Calculated properties

Compound; Symmetry; Case; Functional; Remark; Smallest-magnitude principal value of the ¹³⁹La hyperfine tensor [MHz]; Lanthanum-139 principal hyperfine constant A2 (second largest in magnitude) [MHz]; ¹³⁹La A-tensor principal component (largest in magnitude) [MHz]
hexagonal La₂O₃; P3̄m1; cobalt replacing lanthanum, charge 0, spin 2, about Cs symmetry, nucleus: La with 7 O at 2.36 to 2.73 Å, 3.96 Å from the atom with the most spin, mean of 2 alike; HSE06 hybrid DFT; "hardly checked against measurements for such a metal; the isotropic part lacks core polarization"; 3.70; 3.94; 6.62